- ZnAlON [Pmc21]: r2SCAN+rVV10 net magnetic moment μ 0.00 μB per atom
- NbS3-I [P-1], scheme: MBD-FI, parts: layers: HSE06+TS (on r2SCAN+D4's structures) HSE06+TS exfoliation energy 27.1 meV/Å²
- Ca2AlGe2 [Ibam]: DFT-r2SCAN net magnetic moment μ 0.00 μB per atom
- Sr5O4 [I4/m]: DFT-r2SCAN cell volume per atom 20.1 Å³/atom
- perfluoroethylene (C2F4) [P21/c]: r2SCAN+rVV10 formation energy per atom -1.27 eV atom⁻¹
- ZrGeTe3 [R-3]: r2SCAN+rVV10 density 5.99 g/cm3, energy above the lowest-energy combination of other phases 97 meV atom⁻¹, cohesive energy 4.07 eV atom⁻¹, N(EF) 0.42 per eV per atom
- NaSn2VO6 [P21/c]: r2SCAN+U net magnetic moment μ 0.00 μB per atom
- Sc2PbP [R-3m]: r2SCAN+rVV10 G-modulus 42 GPa, E-modulus 108 GPa
- MgZnSnO4 [P4122]: G0W0 with the Bethe-Salpeter equation (from r2SCAN) (remark: estimated for the indirect exciton, with the direct one at 4.64 eV) calculated optical band gap (G0W0-BSE) 4.47 eV
- rock-salt argentous fluoride [Fm-3m]: r2SCAN+rVV10 net magnetic moment μ 0.00 μB per atom
- alpha-manganese(IV) oxide (130) surface: DFT-r2SCAN specific surface energy 1.12 J m⁻²
- magnesium metasilicate ilmenite: DFT-r2SCAN formation energy per atom -2.96 eV atom⁻¹ [lab value: formation enthalpy = -1509 kJ/mol (akimotoite, 298 K)]
- Ni5O4(AsO4)2 [C2/m]: DFT-r2SCAN density 5.27 g/cm3, energy above the lowest-energy combination of other phases 39 meV atom⁻¹, cohesive energy 4.47 eV atom⁻¹, N(EF) 0.24 per eV per atom
- UZrC2 [R-3m]: DFT-PBEsol bulk modulus B 215 GPa
- Fe11Co5 (210) surface [P4/mmm]: DFT-r2SCAN specific surface energy 2.82 J m⁻²
- TbMoO4Cl [C2/m]: DFT-HSE06 (remark: 4f levels left out) calculated E_gap 3.84 eV
- beta-NaFeO2-type lithium selenoindate: DFT-HSE06 net magnetic moment μ 0.00 μB per atom
- LaAl11 (001) surface [I41/amd]: DFT-r2SCAN specific surface energy 0.91 J m⁻²
- InHf6N3 (201) surface [P21/m]: DFT-r2SCAN workfunction 4.09 eV
- Cd3ZnS4 [P-43m]: DFT-r2SCAN high-frequency dielectric constant ε∞ (r2SCAN) 5.50
- Ca5Si2 [C2/c], NM calculation: DFT-r2SCAN cell volume per atom 30.6 Å³/atom
- ScCrTeO6 [P-31c], neutral oxygen vacancy, oxygen chemical potential at its upper limit: r2SCAN+U energy of formation 3.65 eV
- Fe5Ni2 (31-1) surface [C2/m], slab: large: BEEF-vdW, on RPBE's structures adsorption energy ΔE_O calculated with the BEEF-vdW functional -0.79 eV
- Nb16V15TeO80 [Cm]: DFT-r2SCAN net magnetic moment μ 0.00 μB per atom